DFT results

Within DFT-PBEsol, MgHfPt<sub>2</sub>Bi<sub>2</sub> [#122] is found to have a compression modulus of 108 GPa.
A Sn dopant on a Si site in Ni<sub>6</sub>SiSb [#123] (site fraction 1/4) was studied in DFT-HSE06, where its substitution energy equals 1.04 eV.